Calculated properties

| formula | space group | system | theory | result |
|---|---|---|---|---|
| TiV | No. 65 | in the TiNb lattice | LDA+SOC | theoretical VBM–CBM gap 0.00 eV |
| Cd4Cr6O13 | No. 217 | - | PBE+U | maximum local spin moment 2.930 μ_B |